Computed values

Q: What does r²SCAN give for the (7 0 1) surface plane of Cu₄Mg₄NiO₉ (Imm2) (remark: may be polar)?
A: The surface energy γ is 0.89 J m-2.

Q: What does r²SCAN give for the (1 0 5) surface plane of NbOs₂Ta₂ (I4/mmm)?
A: The surface energy γ is 2.34 J m-2.

Task: estimate the r²SCAN result for the (1 1 0) surface plane of HfMo₇ (C2/m).
Answer: surface energy γ 3.18 J m-2

Q: What does r2SCAN+rVV10 give for the (01-13) surface of In2ZrSe2 (P-3m1) (remark: perhaps lowered by a distortion)?
A: The surface energy γ is 0.33 J m-2.

Q: What does r²SCAN give for the (11-22) surface of Ba5NiBi3 (P63/mcm)?
A: The surface energy γ is 0.42 J m-2.

Task: estimate the r²SCAN result for the (1 0 1) surface plane of Li₂O₁₀UW₂ (P1̄).
Answer: surface energy γ 0.39 J m-2

Task: estimate the r²SCAN result for the (1 1 1) surface plane of B₆Co₂₁Ga₂ (Fm3̄m).
Answer: surface energy γ 2.21 J m-2

Task: estimate the r²SCAN result for the (022̄1) surface plane of BaCa₃Mg₈N₈ (P3̄m1).
Answer: surface energy γ 0.85 J m-2